First-principles data

When the (10-11) surface plane of Ta3C2 (R-3c, no. 167) (9.0 Å thick) is calculated with PET-OMAD-S (machine-learned potential), the surface energy is 3.52 J/m². We ran GGA-PBEsol on hexagonal delafossite ScCuO2 and found that its calculated widest gap near the Fermi level is 2.328 eV and its calculated gap between filled and empty levels is 2.328 eV. In experiments on ScCuO2 (phase not stated), the band gap is 3.5 eV.